Computed values

Q: What does PBEsol give for the Y-Ir-Au compound Y3Ir2Au (space group P4/mmm)?
A: The DOS within ~0.2 eV of E_F is 0.555 states/eV per atom, the direction-averaged Drude plasma frequency is 5.106 eV, the ab-plane unscreened plasma frequency is 5.202 eV, the unscreened plasma frequency along c is 4.909 eV, the direction-averaged ρλ is 12.16 10⁻¹⁶ Ω m² and the resistivity–mean free path product in the basal plane is 11.17 10⁻¹⁶ Ω m².

Q: What does r2SCAN give for cesium potassium sulfide (Cs3KS2) (space group P-4m2)?
A: The formation energy from the elements is -1.21 eV atom⁻¹.